Simulation summary

## low-density amorphous structure of InGaZnO4 at 5.53 grams per cubic centimetre, O atom (bonded to 2 Ga and 1 Zn; 3.37 Å from the defect) at an O vacancy (charge 0; the missing O was bonded to 1 In, 1 Ga and 1 Zn; nearest metals Ga at 1.5 Å, Zn at 1.7 Å, In at 2.1 Å, Ga at 2.8 Å and Ga at 3.3 Å)
HSE06 on r2SCAN geometries results
remark: such values missed their lab check; a learned potential made the glass
quadrupole coupling C_Q of ¹⁷O: -4.91 MHz

## gas-phase reaction SbH2(SMe) → SbH + MeSH
PBE0-D3(BJ) results
magnitude of the transition state's imaginary frequency: 577 cm-1
Sb-H distance in the transition state (breaking bond): 1.977 Å
Sb-S distance in the transition state (breaking bond): 2.611 Å
S-H distance in the transition state (forming bond): 1.528 Å

## O vacancy with 2 added H atoms near the amorphous Al2O3/amorphous InGaZnO4 interface, 1.4 angstroms inside the Al2O3 (amorphous) from interface 2
HISS results
remark: one site in one model; a nearby site is lower; a lower state of another sort isn't counted; a lower structure may be missing; the passivant doesn't stay bonded at the defect; includes a wider rearrangement of the stack; an unsure charge correction; not checked against measurements
binding energy (positive if bound) relative to 2 free H atoms (Fermi level at the VBM of amorphous InGaZnO4): 11.65 eV
binding energy (positive if bound) relative to 2 free H atoms (Fermi level at mid-gap of amorphous InGaZnO4): 8.09 eV

## (101) surface of α-cristobalite (SiO2) with 4.9 F nm⁻², recoil ejection of O from the surface, O bonded to 2 Si atoms of the slab and 1.42 Å lower than the highest atom, initial velocity along the outward normal, 1.63 nm² supercell, T = 0 K
r2SCAN+rVV10 on r2SCAN geometries results
remark: not checked against measurements
frozen-atom removal energy (to take neutral O far away with every atom frozen): 9.56 eV

## one HF molecule on free-standing monolayer 1H-WSe2 with two Se vacancies, one in each face and as close as they can be
r2SCAN+rVV10 results
remark: r2SCAN+rVV10 missed its lab check on the few such cases measured; the molecule can also react with the sheet
adsorption energy (in its physisorption well, negative if bound): -0.330 eV

## gas-phase dissociative ionization e⁻ + ZrCp(NH2)2 → Zr(NH2)2⁺ + Cp + 2 e⁻
B2GP-PLYP-D3(BJ)//ωB97X-D3(BJ) results
remark: not checked against measurements
thermochemical threshold energy at 0 K: 10.70 eV

## the aqueous half-reaction [MoOF3(H2O)2] + e⁻ ⇌ [MoF3(OH)2(H2O)]⁻
r2SCAN-D4/SMD//B3LYP-D4 with no outer waters and a literature proton hydration energy results
remark: the same calculation in ωB97M-V/SMD missed its lab check; the method's mean absolute error on like measurements is 0.26 V
standard reduction potential vs SHE: -0.70 V

## aqueous cleavage of the Si-O bond of Si(CH2Cl)(OH)2-OSiH3 (a cluster model of a low-k film or a silane's monolayer) by HF with H3O⁺, microsolvated by 3 additional H2O, c(preassociated etchant) = 1 mol/L, competing associative path, not the lowest path found
ωB97M-V/SMD//B3LYP-D4 results
remark: this method missed its lab check; the vibrations don't confirm a saddle
Gibbs energy barrier at 25 °C (largest rise from the reactants or any minimum reached first): 70.0 kJ/mol

## vacuum-separated ZrO2 (001) slab containing 6 cation planes and constructed from the non-centrosymmetric orthorhombic structure (space group Pca2_1), polar axis c, with 2 × (OH⁻ added on the positive face and H⁺ added on the negative face) per 27 Å² cell, faces named by its polarization as cut
HSE06 on r2SCAN+rVV10 geometries results
remark: not checked against measurements; the film left that phase as it relaxed, and what it became depends on the search; rough, as the bare film leaves this phase
energy change from the bare film (per pair of charges put on the faces, taking up H2O, negative if favorable): -2.068 eV

## In-Ga-Zn oxide (amorphous, 2:3:1 metal atomic ratio), O atom (bonded to 2 Ga and 1 Zn at 1.84 to 1.87 Å), defect-free quenched configuration #2
HSE06 on r2SCAN geometries results
remark: such values missed their lab check; a learned potential made the glass
quadrupole coupling C_Q of ¹⁷O: 5.78 MHz

## (110) face of bare molybdenum, ordered monolayer of the carboxylic acid C5H10O2 (R-COOH → RCOO* + ½ H2, R = butyl), molecules packed at 4.09 per nm², 2 to a cell
rev-vdW-DF2 results
remark: this kind of calculation missed its lab check; such changes were mostly too negative; a carboxylate has bent over, and binds through its carbon too
change in work function on coating: -0.80 eV

## gaseous Ge(CH2Ph)Cl3, name: (benzyl)trichlorogermane
binary-encounter-Bethe (BEB) theory on Hartree-Fock orbitals with an ωB97M-V threshold results
remark: not checked against measurements
peak total electron-impact ionization cross section: 26.0 Å²
electron energy at the peak of the ionization cross section: 73 eV

## MgPd5P [#123]
RPBE results
remark: not checked against measurements
electron-phonon coupling constant λ: 0.174
transport electron-phonon coupling constant λ_tr (along a): 0.177
transport electron-phonon coupling constant λ_tr (along c): 0.171
logarithmic average phonon energy ω_log: 15.3 meV

## In-Ga-Zn oxide (amorphous, 2:1:1 metal atomic ratio), O atom (neighbours Zn at 1.88 Å (which has 4 O), Zn at 1.89 Å (4 O), In at 2.09 Å (6 O)), sample 3, generated by quenching, no defect introduced, smeared by 1 eV, energy axis anchored to the peak position measured for ZnO
r2SCAN with a full core hole results
remark: not checked against measurements; a learned potential made the glass
peak cross-section of the O K-edge absorption (1st of 2 peaks): 0.86 Mb
peak cross-section of the O K-edge absorption (2nd of 2 peaks): 1.01 Mb

## dimerized Si(100) (2×1) with a monolayer of H, one on each dimer atom, F atom (bonded to Ta; F-Ta 1.84 Å) of intact adsorbed TaF5, surface coverage 0.85 nm⁻²
PBEsol ΔSCF on r2SCAN+rVV10 geometries results
remark: not checked against measurements
core-level F 1s binding-energy shift (relative to F bonded to Ta in gaseous TaF5, 1.84 Å from its heavy neighbour): -2.08 eV

## hydroxylated monoclinic HfO2(001), with 7.6 bridging OH per nm², band of the bend of OH bonded to two Hf (the 3rd highest in wavenumber of 3 such; 2 modes per cell) at the reacting site before the step O-H* + SiMe3(NMe2) → O-SiMe3* + HNMe2, 1.1 nm² cell
r2SCAN+rVV10 results
remark: such values missed their lab check in r2SCAN+rVV10; less sure, as it couples to atoms that were held
harmonic wavenumber (intensity-weighted mean): 627 cm-1

## single gas-phase pair of neutral In atoms, lowest electronic state obtained, classical binary collision, repulsive part of the potential only, energy in the centre-of-mass frame
scalar-relativistic LDA results
remark: not checked against measurements
momentum-transfer cross section (at 100 eV): 5.39 Å²
momentum-transfer cross section (at 300 eV): 3.54 Å²
momentum-transfer cross section (at 1000 eV): 1.98 Å²
momentum-transfer cross section (at 3000 eV): 1.08 Å²

## the reaction AlF3* → AlF2* + F* on Al-terminated Al3Ti(110)
optB88-vdW//rev-vdW-DF2 results
remark: this method puts whole depositions too far uphill
reaction energy (each species adsorbed separately): 0.55 eV

## In-Ga-Zn oxide (amorphous, 3:1:2 metal atomic ratio), In atom (bonded to 5 O; 2.42 Å from the defect) at an O vacancy (charge +2; the missing O was bonded to 3 In and 1 Zn; nearest metals In at 2.4 Å, In at 2.4 Å, In at 2.4 Å, Zn at 2.9 Å and In at 3.2 Å)
r2SCAN results
remark: such values missed their lab check, which had only other elements; a learned potential made the glass
quadrupole coupling C_Q of ¹¹⁵In: 253 MHz
field-gradient asymmetry η: 0.68

## dissociative ionization of gaseous AsFCl into AsF + Cl⁺ + 2 e⁻ by electron impact
CCSD(T)//ωB97X-D3(BJ) results
remark: not checked against measurements
thermochemical threshold energy at 0 K: 16.11 eV

## third transition state in the aqueous cleavage of the Si-O bond of Si(OSiH3)2(NH2)-OSiH3 (a cluster model of silicon oxynitride) by water (helped by H3PO4), 3 further explicit waters, etchant at 1 mol/L, associative path; at this point: Si-O breaks and H transfer
ωB97M-V/SMD//B3LYP-D4 results
Si-O Wiberg bond order (bond to the leaving group): 0.19
intrinsic atomic orbital charge on the central Si: 1.90 e
intrinsic atomic orbital charge on the leaving O: -0.88 e

## gas-phase reaction InF3(NH2Me) → InF3 + MeNH2
CCSD(T)//PBE0-D3(BJ) results
bond dissociation enthalpy at 298 K: 153.9 kJ/mol

## gas-phase reaction HfCl3(NiPr2) → HfHCl3 + iPrN=CMe2
CCSD(T)//PBE0-D3(BJ) results
remark: not checked against measurements; the saddle lies below the separated products
activation enthalpy at 298 K (one step): 174.0 kJ/mol

## gaseous W(NtBu)(NMe2)2, name: (tert-butylimido)bis(dimethylamido)tungsten
binary-encounter-Bethe (BEB) theory on Hartree-Fock orbitals with an ωB97M-V threshold results
remark: not checked against measurements; Hartree-Fock's electronic state may differ from DFT's
total electron-impact ionization cross section at 8 eV: 1.05 Å²
total electron-impact ionization cross section at 10 eV: 1.97 Å²
total electron-impact ionization cross section at 12 eV: 3.49 Å²
total electron-impact ionization cross section at 15 eV: 6.33 Å²
total electron-impact ionization cross section at 20 eV: 13.3 Å²
total electron-impact ionization cross section at 30 eV: 23.6 Å²